Calculated properties

r²SCAN gives As2 Ce1 Li1 Pd2 [P-3m1, trigonal] a formation energy of -0.98 eV per atom.